Ge2Ni6Sc3 (space group Im-3m) by r2SCAN -> Sc 3d electron count per atom (filled states) 1.9, barycentre of the filled part of the Sc 3d band referenced to the Fermi energy -2.15 eV, Ni 3d electron count per atom (filled states) 8.9, barycentre of the filled part of the Ni 3d band referenced to the Fermi energy -2.19 eV, Ge 4s electron count per atom (filled states) 1.4, barycentre of the filled part of the Ge 4s band referenced to the Fermi energy -9.79 eV
CsKS4W (space group P2_1/m) by r2SCAN+rVV10 shifted to the HSE06 gap -> zero-frequency electronic refractive index 2.19, high-frequency dielectric constant 4.79, n at 589 nm 2.36, Δn (long-wavelength limit) 0.046, refractive-index anisotropy at 589 nm 0.077, Abbe number Vd 7.5
Ca2InO6Pt (space group P2_1/c) by r2SCAN -> plasma energy ħω_p 1.13 eV, √⟨v_F²⟩ 1.19 ×10⁵ m/s, interconnect figure of merit ρλ 48.6 ×10⁻¹⁶ Ω m², ħω_p,min 1.06 eV, maximum plasma frequency 1.21 eV, resistivity–mean free path product along the best axis 42.7 ×10⁻¹⁶ Ω m²
IrNiSi (space group F-43m) by r2SCAN -> N(EF) with SOC 0.40 per eV per atom, cohesive energy including spin-orbit coupling 5.77 eV atom⁻¹
BaBrEuP (space group R3m) by r2SCAN+rVV10 -> magnitude of the Br quadrupole coupling constant 14.3 MHz, maximum bromine nuclear quadrupole resonance (NQR) frequency 7.13 MHz
La6In2CO (space group Fm-3m) by r2SCAN -> formation energy from the elements -1.1 eV atom⁻¹
Ni2Si (dinickel silicide) (space group P4/nmm) by r2SCAN -> Ni 3d electron count per atom (filled states) 8.9, barycentre of the filled part of the Ni 3d band referenced to the Fermi energy -2.69 eV, Si 3p electron count per atom (filled states) 3.1, barycentre of the filled part of the Si 3p band referenced to the Fermi energy -4.94 eV
MnO4V (space group Pc) by r2SCAN+U -> magnitude of the V quadrupole coupling constant 8.35 MHz, maximum vanadium nuclear quadrupole resonance (NQR) frequency 1.62 MHz